Q: What does DFT (PBEsol) give for AgCuSe4SnZn (C2) (C2 order)?
A: The volume per atom is 24.1 Å3/atom.

Task: estimate the PET-MAD-S 1.6+D3(BJ) (machine-learned potential) result for CdCl3Li (C2/m).
Answer: volume per atom 24.3 Å3/atom

Q: What does PET-OMat-S (machine-learned potential) give for As2AuCs3K2 (R-3m)?
A: The volume per atom is 38.1 Å3/atom.

Task: estimate the MACE-MPA-0 (machine-learned potential) result for D03 Fe3Ge (+0.5% uniaxial strain along [111]).
Answer: ΔE vs. the undeformed cell 0.267 meV/atom and uniaxial stress (tension positive) 1.425 GPa